Calculated properties

DFT-r2SCAN predicts that H on Se's site in zinc-blende ZnSe (F-43m) (charge +1, H relaxed off the site) has a H off-site displacement Δr of 0.85 Å.
optB88-vdW//rev-vdW-DF2 gives the surface reaction RhCl₂(ads) → RhCl(ads) + Cl(ads) on Al/Rh-terminated RhAl(110) initially covered with CH at 7.9 per nm² (1.01 nm² surface supercell) (remark: this method puts whole depositions too far uphill; the surface itself rearranges; the search may have missed a lower arrangement of the layer) a reaction energy E_rxn, non-interacting separate adsorbates of 0.26 eV.
DFT-PBEsol gives the band of the antisymmetric deformation of CH3 bonded to Si (6 modes per cell) at the reacting site after the step O-H* + SiMe3(NMe2) → O-SiMe3* + HNMe2 on TiN(111), with a full layer of O in the places of the next N, and H on one O in three (0.9 nm² cell) (remark: such values missed their lab check in r2SCAN+rVV10; an idealized termination; the product may have lower forms) a harmonic vibrational frequency (intensity-weighted average) of 1401 cm⁻¹.
r²SCAN+rVV10 gives the reaction N-SiH2(NEt2)* + N2H4 → N-SiH2(NHNH2)* + HNEt2 (co-reactant's ligand exchange; following N-H* + SiH2(NEt2)2 → N-SiH2(NEt2)* + HNEt2; the grafted Si is bonded to one NH of the surface) on (0001) surface of β-Si₃N₄ covered with NH₂ (6.0 nm⁻²) and NH (6.0 nm⁻²) (1.50 nm² surface cell) a ΔZPE (adsorbed reactants → transition state) of -0.11 eV, a ZPE contribution to the barrier height measured from the separated reactants of -0.06 eV, a ZPE correction to the pre-reaction adsorption energy of 0.05 eV and a ZPE(separated products) − ZPE(separated reactants) of 0.01 eV.
DFT-PBEsol gives manganese at the Σ9 (221)[1-10] symmetric tilt grain boundary in bcc molybdenum (one impurity atom per 0.89 nm²) (remark: only its sign in r2SCAN was checked against measurements) an effect of solute on work of separation, per solute atom, Rice-Wang (positive = cohesion-enhancing, negative = embrittling), ground-state solute site on either fracture surface of 0.71 eV.
DFT-r2SCAN gives the fcc Ir(111) / 2 atomic planes of rock-salt TiN(001) / fcc Ir(111) junction (listed from the bottom up, matched at 16:11:16 surface cells, strained by up to 2.4%, each crystal's close-packed rows turned from the last one's by 4° then 4°, the two leads twinned) (remark: this method missed its lab check; an idealized interface) a W_adh between the lower Ir slab and TiN of 1.82 J m-2.
r²SCAN+rVV10 predicts that a C atom (in C11H19O2; bonded to 4 C; one of 2 alike) of reacted 2,2,6,6-tetramethyl-3,5-heptanedione (enol) (split into C11H19O2 (on Cu) and H (on O)) on bare Cu2O(111) (coverage 0.81 per nm²) (remark: another termination may be more stable; the surface is metastable, as it has a lower form; includes a rearrangement of the slab; other products may be lower) has a smallest bonded C–C distance of 1.53 Å, a length of the longest carbon–carbon bond of 1.54 Å and a height h above the top non-H atom of the adsorbate-free slab of 3.1 Å.
HSE06-D3(BJ)//r²SCAN+rVV10 with a CCSD(T) cluster correction predicts that the etch step (*Si)GeCl3 + Cl(g) → *Si• + GeCl4(g) (Cl• breaking the last Ge-Si back bond, from the Ge side; once the site has reacted with 2 Cl2) on Cl-terminated Si₀.₅Ge₀.₅(100)-(2×1) surface with one Cl per dimer atom (starting geometry around one Ge atom: Ge-Cl bonds of 2.17, 2.17 and 2.17 Å, Ge-Si bond of 2.52 Å, in a cell of 1.22 nm²) (remark: this method missed its lab check on barriers; includes the strain of a crowded layer; one random arrangement of the alloy; semilocal DFT tends to lower or remove radicals' barriers; without the halogen atom's spin-orbit coupling) has an energy of the transition state relative to the isolated reactants of 0.48 eV.
DFT-HSE06 predicts that vanadium replacing Hf in t-hafnium(IV) oxide (remark: a charge may not be stable; this method missed its lab check on levels) has an emission linewidth at 300 K for electron capture by the 0 charge state of 0.84 eV.
TASK on r²SCAN geometries predicts that Si-doped AlAs (F-43m, 6.8×10²⁰ cm⁻³, 3.12% of Al sites substituted) (periodic neutral impurities, r2SCAN lattice of the undoped host, spin-orbit coupling neglected) (remark: not checked against measurements) has an ε_F − ε_c for rigid undoped-host bands at matched electron concentration of 0.351 eV and a density of states at the Fermi energy for a rigid-band model of the pristine host with equal electron density of 3.3e+21 per eV per cm³.
DFT-HSE06 predicts that Al on Ga's site next to Ca on Ga's site in beta-Ga2O3 (C2/m) (charge +1, spin 1, on the Ga site with 6 O at a mean 2.00 Å and the Ga site with 6 O at a mean 2.00 Å, about C1 symmetry, nucleus: O with 2 Ga at 1.90 to 2.07 Å and 1 Ca at 2.31 Å, with the most spin) has a l = 1 component of the spin population in the atom's PAW sphere of 0.680 electrons.
r²SCAN+rVV10 predicts that wurtzite Al₀.₇₅Sc₀.₂₅N doped with O (6.25% of anion sites), charge-compensated by cation vacancies (2.08% of cation sites) (film orientation (0001), biaxial strain 0%, one Al₃₅Sc₁₂N₄₅O₃ SQS, switching path: uniform, via layered hexagonal) (remark: this method missed its lab check; real films switch at far lower fields) has an intrinsic coercive field for forward switching, from the steepest slope of the energy path of 28.1 MV/cm and a backward-switching intrinsic E_c, from the steepest gradient of the energy–polarization path of 26.7 MV/cm.
PBE0-D3(BJ)/SMD//B3LYP-D4 with no outer waters gives the substitution step from [Ge(OH)₄] + C₉H₇NO to [Ge(C₉H₆NO)(OH)₃] + H₂O in water (ligand, in any protonation state: 8-hydroxyquinolinate) (remark: not checked against measurements, and ωB97M-V/SMD's mean absolute error on binding constants is 9.3 log units) a logarithmic equilibrium constant log K at 25 °C of 1.3.
r²SCAN+rVV10 gives the reaction HF(g) → F(surface) + 1/2 H2(g) on W(110) with 21.2 × 10¹⁴ F atoms/cm² adsorbed onto its 0.5 ML (2×1) phase of threefold-hollow O (surface unit cell of 1.13 nm²) (remark: this method missed its lab check; a rebuilt layer, which a real surface needn't reach) a coverage-averaged reaction energy, 0 → this coverage of -0.66 eV.
DFT-r2SCAN predicts that an N dangling-bond site backed by two Si with F added, close to the Si₃N₄/polar-Al₀.₂₅Ga₀.₇₅N interfaces (interface 2 between Al₀.₂₅Ga₀.₇₅N (N face, (000-1)) and amorphous Si₃N₄, 4.6 Å into the Si₃N₄) (remark: one site in one model; the site was built around H, so may be tight; a lower structure may be missing; the passivant doesn't stay bonded at the defect; the defect moves or rebonds away from this site; not checked against measurements) has a passivation energy referenced to molecular F₂ (negative = exothermic, E_F at mid-gap of Al₀.₂₅Ga₀.₇₅N) of -1.46 eV and a reaction energy of passivation by HF with 1/2 H₂ released (negative if exothermic), E_F at mid-gap of Al₀.₂₅Ga₀.₇₅N of 1.36 eV.
rev-vdW-DF2 gives Al(CH₃)Cl adsorbed on the Al/Ru termination of RuAl(110) a net adsorbate charge (Bader partitioning of the electron density) of 0.53 e, an adsorption-induced work function change at a coverage of one adsorbate per 1.01 nm² of -0.05 eV and a highest harmonic wavenumber of the adsorbate of 3037 cm⁻¹.